Computed values

Q: What does DFT-LDA give for a freestanding sheet of NbWTe4 (ε_biax = +1% in plane) (remark: doubtful: the average over energy may be far from the value at the Fermi level itself, and can even change the other way)?
A: The density of states within about 0.2 eV of the Fermi level is 0.699 states/eV per atom.

Q: What does PBE+D3(BJ) give for GaAl2BN4 [P-6m2] (at 1 GPa)?
A: The volume is 11.7 Å³/atom.

Q: What does DFT (PBEsol) give for Y2Re2AlSb [Amm2]?
A: The energy of formation is -0.26 eV/atom.

Task: estimate the r2SCAN meta-GGA result for Si5Ge3 [P-43m] (under uniaxial strain of -2.25% in the [110] direction, other dimensions fixed) (remark: without LO-TO splitting).
Answer: top optical phonon 490 cm-1